First-principles data

AlIn<sub>7</sub>N<sub>3</sub>Sb<sub>5</sub> (space group No. 156) was studied in PBEsol, where its density of electronic states g(E) within roughly 0.4 eV on either side of the Fermi level equals 0.237 states/eV per atom.
SSb<sub>2</sub>SeTh<sub>2</sub> (space group No. 11) (P = 3 GPa) was studied in r2SCAN+rVV10, where its density of electronic states g(E) within roughly 0.4 eV on either side of the Fermi level equals 0.500 states/eV per atom.
Within r²SCAN, K<sub>3</sub>O<sub>12</sub>W<sub>4</sub> (space group No. 229) (+2% strain along the [001] axis, no transverse cell relaxation) is found to have a density of electronic states g(E) within roughly 0.4 eV on either side of the Fermi level of 0.180 states/eV per atom.
Within LDA, Al<sub>3</sub>CoNi<sub>2</sub> (space group No. 11) is found to have a density of electronic states g(E) within roughly 0.4 eV on either side of the Fermi level of 0.533 states/eV per atom.